Mn2NBr (R-3m) | r²SCAN | mass density: 5.63 g/cm³ | E_coh per atom: 3.76 eV/atom